Computed values

| Crystal | Symmetry | Theory | Real part of the dielectric function at 633 nm | Imaginary part of the dielectric function at 633 nm |
|---|---|---|---|---|
| PdMgSc | I4mm | r²SCAN | -4.1 | 13 |
| Zr₂ScCaN₄ | Imma | r²SCAN | 2.2 | 0.56 |
| Ag₂NiLa₂ | C2/m | r²SCAN | -4.3 | 16 |
| HfCo4Ag | F-43m | r²SCAN | -7.4 | 20 |
| Bi₄Pd₁₅Ca | P4/mmm | r²SCAN | -6.9 | 37 |
| CuSb | P63/mmc | r²SCAN | -24 | 15 |
| ZnAu₂Ag₃ | Cmmm | r²SCAN | -17 | 4.6 |
| MoLu₆Sb₂ | P6̄2m | r2SCAN+rVV10 | 6.7 | 22 |
| CaScTaIr2 | I-4m2 | r²SCAN | 3.8 | 14 |
| Zn₂MoTi | P4/mmm | r²SCAN | 5.9 | 26 |
| GaNb₄GeC₂ | P6̄m2 | r²SCAN | 3.7 | 18 |
| Zr6RuSe2 | P-62m | r²SCAN | -3.9 | 26 |
| Ru₃Sc₃AsP₂ | P6̄2m | r²SCAN | 9.6 | 21 |
| Ni₈Mg | I4/mmm | r²SCAN | -12 | 21 |
| Pt₃Lu₅ | P6₃/mcm | r²SCAN | -5.3 | 20 |
| Fe₆CaGe₆ | P6/mmm | r²SCAN | 5.9 | 21 |